Calculated properties

At the DFT (PBEsol) level, ordered Ge₁.₅Si₁.₅N₄ (space group No. 159) (+2% biaxial strain in the (0001) plane) shows a volume of 12 Å3/atom.

At the PET-OMAD-S (machine-learned potential) level, SiGe₂P₄ (space group No. 11) shows a volume of 22 Å3/atom.

According to DFT-LDA, tin silicide (SnSi₂) (space group No. 139) has a volume of 19 Å3/atom.

According to DFT (r2SCAN), TiSiC₂ (space group No. 156) (-1.5% biaxial strain in the (0001) plane) has a volume of 11 Å3/atom.